Calculated properties

Compound	Space group	System	Theory	Remark	Result
AlBiS	Pnma, no. 62	-	PBEsol	-	ΔH_f -0.52 eV per atom
Al4AsGa2Sb5	P3m1, no. 156	-	HSE06	-	m_e* 0.11 m_0
Cl3I	P-1, no. 2	at 1 GPa	HSE06+D3	-	maximum first-shell I–neighbour separation r_max 2.350 Å; volume change -11.66 %
Fe3Ni4	R3	-	r²SCAN+rVV10	doubtful: the average over energy may be far from the value at the Fermi level itself, and can even change the other way	N(E) within ~0.2 eV of E_F 0.795 states/eV per atom